DFT results

* dissociation step CHCHCHCCCH(a) → CHCHCHCC(a) + CH(a) on the Si-terminated (10-11) slab of hexagonal MoSi2: rev-vdW-DF2 (remark: not checked against measurements) Δ_rE for separately adsorbed species -0.16 eV
* antipolar Pbca phase of Hf0.5Zr0.5O2 with Eu substituted on 18.8% of the cation sites and 4.69% of the O sites vacant for charge compensation, relaxed lattice parameters and positions (zero stress), one Hf13Zr13Eu6O61 SQS, no configurational averaging: LDA (remark: not checked against measurements; the antipolar phase is strongly distorted; a more distorted form of the stress-free antipolar phase is lower; 4f levels left out) computed band gap (counting any defect levels) 3.8 eV
* amorphous InZnO_x (In/Zn = 1/3), O atom (neighbours Zn at 2.01 Å (which has 4 O), Zn at 2.01 Å (5 O), In at 2.09 Å (5 O), Zn at 2.10 Å (4 O)), defect-free, melt-quenched sample 6, broadened by 1 eV, energy scale aligned to the experimental peak of ZnO: r²SCAN with a full core hole (remark: such values missed their lab check; a learned potential made the glass) photon energy at which the O K-edge absorption cross section first reaches 0.25 Mb 531.60 eV, normalized first moment of the O K-edge XAS spectrum over 528–548 eV 538.64 eV, O K-edge XANES peak energy (peak 1 of 4) 534.9 eV, energy position of oxygen K-edge XANES peak 2 of 4 537.0 eV, O K-edge absorption peak energy (3rd of 4 peaks) 542.4 eV, 4th peak energy in O K-XANES (of 4 peaks) 547.1 eV
* wurtzite BeO (P63mc), defect pair of a B atom occupying a Be lattice site and a H interstitial (B_Be–H_i), charge 0, atom: B with 1 H at 1.14 Å and 3 O at 1.51 to 1.52 Å, part of the defect: r²SCAN ΔSCF (remark: such values missed their lab check, which had only other elements) B 1s binding energy minus that of boron substituting for beryllium in charge state +1 -2.35 eV, initial-state contribution to the B 1s core-level shift relative to substitutional B on the Be site in charge state +1 -1.99 eV, final-state screening term in ΔE_B(B 1s) relative to B_Be(q = +1) -0.36 eV
* amorphous InZnO_x (In/Zn = 1/5), O atom (bonded to 2 In and 2 Zn at 1.96 to 2.35 Å), defect-free, melt-quenched sample 6: r²SCAN (remark: such values missed their lab check; a learned potential made the glass) ¹⁷O quadrupolar coupling constant C_Q -2.45 MHz, quadrupolar asymmetry 0.70
* Ir(111), with a quarter layer of O in fcc hollows (2×2), surface O atom (bonded to 3 Ir, and to Ga of the adsorbate; 0.1 Å above the adsorbate-free surface's top heavy atom) beside intact adsorbed GaCl3, coverage 0.98 per nm²: PBEsol ΔSCF on r²SCAN+rVV10 geometries (remark: its lab check passed, but had no case like this; at best metastable, as a reacted form is lower) BE(O 1s) relative to the Fermi edge with single-line experimental calibration 530.89 eV
* InP (F-43m), periodically ordered alloy containing 1 Sb_P per 8 P lattice sites, neutral In8P7Sb supercell, space group F-43m, (111)[11-2] shear, all other stress components relaxed: PBEsol Cauchy shear stress τ under 21% shear deformation 3.17 GPa, Cauchy shear stress τ under 24.5% shear deformation 3.31 GPa, Cauchy shear stress τ under 26.2% shear deformation 3.28 GPa, Cauchy shear stress τ under 28% shear deformation 3.11 GPa
* one additional O atom incorporated in an amorphous Ti42C17N41 matrix, cell-averaged, highest barrier point of the easiest cell-spanning diffusion path: r²SCAN (remark: a learned potential made the glass) d_min(O–host) 1.84 Å, coordination number of O 2.7